Formula; Space group; Case; Theory; Result
Mg₃Pb₃Se₂Te₄; P3m1; in the Mg₃Cd₃Se₂Te₄ lattice; GGA-PBEsol; "mean distance to the nearest neighbour 2.742 Å; mean distance from the Pb site to its 4 nearest neighbours 2.961 Å"
Co₃Ag₂Cu; C2/m; in the Co₃Pt₂Cu lattice; r²SCAN; "mean distance to the nearest neighbour 2.473 Å; mean distance from the Ag site to its 12 nearest neighbours 2.657 Å"
Fe₈GaC₄; I4/m; in the Fe₈GaN₄ lattice; GGA-PBEsol; "mean distance to the nearest neighbour 1.922 Å; mean distance from the C site to its 6 nearest neighbours 1.893 Å"
iron telluride; Cmcm; in the VTe lattice; GGA-PBEsol; "mean distance to the nearest neighbour 2.752 Å; mean distance from the Fe site to its 8 nearest neighbours 2.762 Å"